At the r2SCAN+rVV10 level, a surface Ti atom (bonded to H and 7 Si, and to Si of the adsorbate; level with the adsorbate-free surface's top heavy atom) beside reacted Si2H6 (split into 2 × SiH3 (on Si and Ti)) on bare C54-TiSi2(001) (coverage 0.64 per nm²) (remark: the thin slab distorts; the surface is metastable, as it has a lower form; other products may be lower) shows a bond length Ti-H of 1.86 Å, a shortest bond length Ti-Si of 2.54 Å, a longest bond length Ti-Si of 3.04 Å and a bond length Ti-Si (to the adsorbate) of 2.99 Å.